Simulation summary

a Ge dangling bond (backed by two Si and one Ge) with added NH2 near the interface of SiO2 on relaxed Si0.5Ge0.5(001), 0.9 Å into the Si0.5Ge0.5 from interface 1 by r2SCAN meta-GGA (remark: one site in one model; shallow levels aren't counted; a lower structure may be missing) → stable charge across the gap of Si0.5Ge0.5 0.00 e